Simulation summary

According to r2SCAN on r2SCAN+rVV10 geometries, an O atom (in OS; bonded to S) of reacted SOCl2 (split into ClOS (on Ir and O) and Cl (on Ir)) on Ir(111) with one fcc-bound O atom per four top-layer Ir atoms (2×2 periodicity) (θ = 0.98 nm⁻²) (remark: other products may be lower) has a Bader charge of O (ground state) of -1.17 e, a Bader charge of O (with the core hole, counting its charge) of -0.75 e and an adsorbate's gain of Bader electrons with the core hole (which overstates the charge transfer) of 0.85.

At the TASK level, the N_O centre near the interface of Al2O3-capped Al0.25Ga0.75N(0001) (N-face (000-1) Al0.25Ga0.75N/a-Al2O3 interface 2, site 1.1 Å into the Al2O3, bonded to 3 Al) (remark: one site in one model; shallow levels aren't counted) shows a stable charge with the Fermi level at the VBM of Al0.25Ga0.75N of 1 e and a stable charge with the Fermi level at the CBM of Al0.25Ga0.75N of -1 e.

At the r2SCAN+rVV10 on rescaled rev-vdW-DF2 geometries level, outward diffusion of B at the Ru(10-10) surface (1.4 B atoms/nm², from its most stable site 2.15 to 4.3 Å deep to that up to 2.15 Å deep) (remark: not checked against measurements) shows an overall barrier (without zero-point energy) of 1.98 eV.

At the LC-ωPBE-D3(BJ)/SMD//B3LYP-D4 level, the cleavage of the Sc–O bond by HF in water for the ScCl2(H2O)-OSc(OH)2(H2O) cluster model of Sc2O3 (1 M etchant, 3 more waters treated explicitly, bond from the metal to the incoming group forms first) (remark: this method missed its lab check; the metal has fewer neighbors than in many solids, so may react far more easily than its film; the metal may hold too few waters; ωB97M-V's barriers on metals are below measured ones; forms with a further bridge, which can be much lower, were left out) shows a Gibbs energy barrier at 25 °C (largest rise from the reactants or any minimum reached first) of 55.3 kJ/mol and a log10 of the Eyring rate per bond in s⁻¹ (25 °C, 1 mol/L of etchant) of 3.1.

According to r2SCAN+rVV10, an O atom (bonded to H and C, and to Hf of the surface; accepting an H bond from N, donating an H bond to O) of intact adsorbed MeOH on aminated m-HfO2(001) with 3.8 bridging NH2/nm² and 3.8 bridging OH/nm² (θ = 0.95 nm⁻²) (remark: the surface is metastable, as it has a lower form) has a bond length O-H of 0.99 Å, a bond length O-C of 1.43 Å, a bond length O-Hf (to the surface) of 2.39 Å, a hydrogen-bond length from H to its acceptor (accepted from N) of 2.28 Å, a hydrogen-bond length from H to its acceptor (donated to O) of 1.82 Å and a height above the adsorbate-free surface's top heavy atom of 0.7 Å.

At the level of a mean-field microkinetic model on optB88-vdW//rev-vdW-DF2 (worse than guessing on published processes), thermal ALD of RhAl on Al/Rh-terminated RhAl(110) from Rh(C2H4)2Cp, then AlCl3, then H2 (doses: 10 Pa for 2 s then 100 Pa for 10 s then 100 Pa for 10 s, with 5 s purges) (remark: this model missed its lab check; the model has no sink for the precursor's carbon, so any that stays limits growth; self-limited growth, off the film's composition; not yet steady) shows a net Rh growth per cycle (100 °C) of 0.32 atoms/nm².

At the r2SCAN+rVV10//rev-vdW-DF2 level, CH2NCH2* → CH2NCH* + H* on η2-CuAl(001) (Al/Cu-terminated, axis convention b < c < a) (remark: the same calculation in rev-vdW-DF2 missed its lab check; only an estimate, as no saddle converged) shows an activation barrier from the adsorbed reactant of 0.94 eV.

At the r2SCAN ΔSCF level, a defect pair of a Ta-on-Hf substitution and a Ga-on-Hf substitution in HfZrO4 (hafnium zirconium oxide) (No. 7) (polar orthorhombic phase, Hf and Zr in alternate (001) planes, charge -2, atom: Ga with 5 O at 1.99 to 2.47 Å, part of the defect) (remark: such values missed their lab check, which had only other elements) shows a core-level Ga 2p binding-energy shift (relative to Ga on Hf's site at charge -1) of -1.84 eV, an initial-state part of the Ga 2p shift (relative to Ga on Hf's site at charge -1) of -1.10 eV and a final-state (screening) part of the Ga 2p shift (relative to Ga on Hf's site at charge -1) of -0.74 eV.

At the r2SCAN level, an O atom (neighbours Ga at 1.87 Å (which has 4 O), Zn at 1.99 Å (4 O), Zn at 2.01 Å (3 O), Zn at 2.05 Å (5 O); 3.15 Å from the defect) at an O vacancy holding one H (charge +1; as H on metal; the missing O was bonded to 2 Ga and 1 Zn; nearest metals Ga at 1.7 Å, Zn at 2.0 Å, Ga at 2.9 Å, Zn at 3.1 Å and Ga at 3.4 Å) in non-crystalline Ga-Zn oxide of metal composition Ga:Zn = 1:5 (remark: not checked against measurements; a learned potential made the glass; without the cell's charged background, about 0.2 eV higher per unit of positive charge; with the core hole its sign may differ) shows an initial-state O 1s binding-energy shift (relative to its element's mean in the defect-free film) of 0.36 eV and an initial-state O 1s binding-energy shift (relative to the same atom without the defect) of 0.81 eV.

At the RPBE//rev-vdW-DF2 level, the reaction Al(CH3)3* → Al(CH3)2* + CH3* on Al/Ir-terminated IrAl(110) precovered with 7.8 Cl per nm² (1.02 nm² cell) (remark: the layer rearranges into a higher form than its reference, and a lower one may exist; only an estimate, as no saddle converged) shows a reverse activation barrier from the separately adsorbed products of 0.35 eV.

At the CCSD(T)//ωB97X-D3(BJ) level, the gas-phase dissociative ionization e⁻ + SiMe2(OEt)2 → SiMe(OEt)2⁺ + CH3 + 2 e⁻ (remark: not checked against measurements) shows a thermochemical threshold energy at 0 K of 9.83 eV.

According to r2SCAN, Mg on Si's site next to P on Si's site in 4H-SiC (P63mc) (4H polytype, charge -1, C1 symmetry, local vibrational mode: the 2nd highest of 2, mostly of atoms other than the defect's P, in a phonon gap) (remark: its lab check passed, but had no case like this) has a harmonic wavenumber of 677 cm-1 and a harmonic wavenumber (¹³C in place of ¹²C at a C 1.74 Å from the defect's P) of 661 cm-1.

According to r2SCAN, an O atom (bonded to 1 In and 2 Ga; to 2 In and 2 Ga without the defect; 2.19 Å from the defect) at an O vacancy (charge +2; the missing O was bonded to 2 Ga and 1 Zn; nearest metals Ga at 2.0 Å, Ga at 2.3 Å, Ga at 2.6 Å, Zn at 2.7 Å and In at 3.4 Å) in a-In–Ga–Zn–O with cation ratio In:Ga:Zn = 1:4:1 (remark: such values missed their lab check; a learned potential made the glass; includes a lasting rearrangement of the glass) has a quadrupole coupling C_Q of ¹⁷O of 5.82 MHz and a field-gradient asymmetry η of 0.23.

According to r2SCAN+rVV10 on r2SCAN geometries, an extra Ca atom in amorphous La2Si2O7 (charge +2, mean over cells) (remark: not checked against measurements; a learned potential made the glass) has a barrier to migrate 10 Å from its lowest site of 2.33 eV.

According to HSE06, an O atom (bonded to 1 Si at 1.66 Å and 2 Ga at 1.93 to 2.02 Å; 2.9 Å from the defect's centre; 0.6 Å into the amorphous SiO2 from the interface at the Ga face (0001) of GaN) at an N vacancy with added F (charge +2; 1.4 Å into the GaN from the interface at the Ga face (0001) of GaN) in a stack of SiO2/GaN system (polar GaN orientations) (remark: one small model of the interface) has an intrinsic-atomic-orbital (IAO) charge of O (ground state) of -0.79 e.

At the r2SCAN molecular dynamics level, the recoil ejection of SH from the surface of 2D MoS2 (one layer) with added H at 1.4 nm⁻² (SH with 3 S-Mo bonds to the surface given 3.371 eV of translational energy straight out along the normal, its S starting 1.06 Å under the highest atom, single run in a 1.40 nm² cell at 0 K) shows a rise of the SH (at 13.64 fs) of 0.570 Å, a rise of the SH (at 26.84 fs) of 1.02 Å, a rise of the SH (at 46.64 fs) of 1.54 Å, a rise of the SH (at 71.46 fs) of 2.02 Å and a rise of the SH (at 106.66 fs) of 2.52 Å.

At the HSE06 on r2SCAN geometries level, an O atom (bonded to 2 In and 1 Ga at 1.83 to 2.10 Å) in non-crystalline In-Ga oxide of metal composition In:Ga = 1:1 (melt-quench model no. 6, without defects) (remark: such values missed their lab check; a learned potential made the glass) shows a quadrupole coupling C_Q of ¹⁷O of 4.50 MHz.

According to G0W0@ωB97X-D3(BJ)//ωB97X-D3(BJ), gaseous TiCl3(OEt) (name: trichloro(ethoxo)titanium) (remark: not checked against measurements) has a binding energy of occupied level 13 (counted from the highest, with levels of like energy grouped) of 21.3 eV, a binding energy of occupied level 14 (counted from the highest, with levels of like energy grouped) of 24.4 eV, a binding energy of occupied level 15 (counted from the highest, with levels of like energy grouped) of 24.8 eV and a binding energy of occupied level 16 (counted from the highest, with levels of like energy grouped) of 31.3 eV.

According to r2SCAN ΔSCF, an In atom (with a share of the trapped electrons; neighbours O at 2.10, 2.20, 2.25 and 2.63 Å; nearest metal In at 2.83 Å; 4.36 Å from the defect) at interstitial H (charge -1; as a hydroxyl; nearest metals Zn at 2.5 Å, Zn at 2.6 Å, In at 2.8 Å, Ga at 2.9 Å and Zn at 3.1 Å) in amorphous InGaZnO4 of low density (5.24 g/cm³) (remark: not checked against measurements; a learned potential made the glass; the structure isn't a minimum in HSE06; metals trap two of the electrons, and in HSE06 such forms are almost never as stable as charge +1; without the cell's charged background, about 0.2 eV higher per unit of positive charge) has a core-level In 3d binding-energy shift (relative to its element's mean in the defect-free film) of 0.00 eV.

At the binary-encounter-Bethe (BEB) theory on G0W0 levels//ωB97X-D3(BJ) level, gaseous Nb(SH) (name: (sulfanyl)niobium) (remark: not checked against measurements) shows an electron-impact ionization rate coefficient (Maxwellian electrons, kT = 2 eV) of 1.8e-15 m³/s, an electron-impact ionization rate coefficient (Maxwellian electrons, kT = 3 eV) of 8.7e-15 m³/s, an electron-impact ionization rate coefficient (Maxwellian electrons, kT = 5 eV) of 3.6e-14 m³/s and an electron-impact ionization rate coefficient (Maxwellian electrons, kT = 10 eV) of 1.3e-13 m³/s.

At the LDA level, perovskite SrZrO3 with 4 Zr replaced by Sn in a supercell of 8 formula units (single stress-free SQS, space group P-1, pseudocubic axes a ≤ b ≤ c, single-domain response at 0 K and constant strain) (remark: the same calculation in r2SCAN+rVV10 missed its lab check) shows a lowest principal static permittivity of 20.1, a middle principal static permittivity of 22.2 and a highest principal static permittivity of 23.4.

According to PBEsol on rescaled r2SCAN geometries, a freestanding 0.71 nm thick membrane with (111) surface orientation, made of intermetallic Al3Sc (No. 221) (3 atomic planes, ordered array of 3.5 F adatoms per nm² on the upper surface, at 300 K, current flow in the [10-1] direction) (remark: not checked against measurements; very sensitive to the Fermi level) has a ratio to the bulk's conductivity (at the same constant relaxation time) of 0.226.

At the HSE06-D3(BJ)//r2SCAN+rVV10 level, the etch step (*O)3SiF + HF(g) + NH3(g) → (*O)2SiF2 + *OH + NH3(g) (HF breaking the Si-O back bond, with NH3 as the proton's relay) on a-SiO2 (1.4 free OH nm⁻²) (Si site with initial bond lengths Si-F 1.58 Å and Si-O 1.62, 1.64, 1.66 Å, breaking the 1.66 Å bond, 1.45 nm² cell) (remark: not checked against measurements; one patch of a glass that a learned potential made; one site of one small amorphous model; other bonds change too; the surface is metastable, as it has a lower form) shows a reaction energy (from the separated reactants to the separated products) of -1.88 eV and a desorption energy of the gaseous product of 0.58 eV.

At the LAK on r2SCAN geometries level, an O atom (bonded to 1 In and 2 Zn; 3.30 Å from the defect) at an O vacancy (charge +2; the missing O was bonded to 1 In and 3 Zn; nearest metals In at 1.9 Å, Zn at 2.2 Å, Zn at 2.6 Å, Zn at 3.0 Å and Zn at 3.3 Å) in non-crystalline In-Zn oxide of metal composition In:Zn = 1:1 (remark: such values missed their lab check; a learned potential made the glass; includes a lasting rearrangement of the glass; the sign means little, as η is near 1) shows a quadrupole coupling C_Q of ¹⁷O of -3.26 MHz.

According to optB88-vdW//rev-vdW-DF2, CH2 adsorbed on Mo(110) with an Cl precoverage of 8.9 nm⁻² (slab area 1.12 × 10⁻¹⁴ cm² per cell) (remark: the same calculation in rev-vdW-DF2 missed its lab check on clean surfaces; the layer rearranges into a higher form than its reference, and a lower one may exist) has a formation energy (against CH4(g) and H2(g)) of 1.37 eV and a change in adsorption energy from the clean surface (positive if weaker) of 1.07 eV.

According to optB88-vdW on rev-vdW-DF2 geometries, an ordered monolayer of the amine C6H7N (R-NH2 → RNH2*, R = phenyl) on bare GeO2(110) in the rutile structure (Γ = 3.74 molecules nm⁻², 2/cell) (remark: this kind of calculation missed its lab check; sensitive to the slab's thickness; such changes were mostly too negative; not every molecule is bonded to the surface) has a change in work function on coating (the step in the vacuum level, with no band bending) of -2.86 eV.

At the r2SCAN+rVV10 level, the etch step *Y + *OH + HF(g) + H2O(g) → *Y-F + H2O(g) + H2O(g) (HF turning OH into H2O, with H2O as the proton's relay) on hydroxylated bixbyite Y2O3(111), with 3.1 bridging OH per nm² (1.94 nm² cell) shows a length of the new Y-F bond in the product of 2.35 Å.

According to ωB97M-V/C-PCM//B3LYP-D4 with no outer waters and a literature proton hydration energy, the acid dissociation [Cr(H3SiO4)(H2O)5]²⁺ ⇌ [Cr(H3SiO4)(OH)(H2O)4]⁺ + H⁺ in water (ligand, in any protonation state: silicate) (remark: the same calculation in ωB97M-V/SMD missed its lab check) has a pKa at 25 °C of -5.4.

According to rev-vdW-DF2, atomic C adsorbed on Al-terminated γ-TiAl(110) precovered with 15.3 Al per nm² (slab area 1.37 × 10⁻¹⁴ cm² per cell) (remark: this method missed its lab check on clean surfaces) has a formation energy (against CH4(g) and H2(g)) of 1.22 eV and a change in adsorption energy from the clean surface (positive if weaker) of -0.02 eV.

According to DD-RSH-CAM, an Y-on-Al substitution in normal spinel Al2MgO4 has a distance from the Y atom to its nearest neighbour, O (charge +1) of 2.09 Å, a displacement of the Y atom from the lattice site (charge +1) of 0.06 Å, a distance from the Y atom to its nearest neighbour, O (charge 0) of 2.17 Å, a displacement of the Y atom from the lattice site (charge 0) of 0.00 Å, a distance from the Y atom to its nearest neighbour, O (charge -1) of 2.18 Å and a displacement of the Y atom from the lattice site (charge -1) of 0.18 Å.

At the HSE06 on r2SCAN geometries level, a Zn atom (bonded to 4 O at 1.97 to 2.05 Å) in non-crystalline Ga-Zn oxide of metal composition Ga:Zn = 1:1 (melt-quench model no. 6, without defects) (remark: such values missed their lab check; a learned potential made the glass) shows a quadrupole coupling C_Q of ⁶⁷Zn of -15.0 MHz.

At the HISS level, an Al self-interstitial in corundum (Al2O3) (total spin moment of 0 μB in the +3 charge state and 1 μB in the +2 charge state) (remark: one charge is never the lowest (negative U); such values missed their lab check) shows a relaxation energy (charge +3, from the geometry of charge +2) of 3.36 eV, a Huang Rhys factor (charge +3, from the geometry of charge +2) of 52, an effective phonon energy (charge +3, along the +3/+2 configuration coordinate) of 61 meV, an effective phonon energy (charge +2, along the +3/+2 configuration coordinate) of 59 meV and an emission width at 0 K (hole capture at charge +2) of 0.97 eV.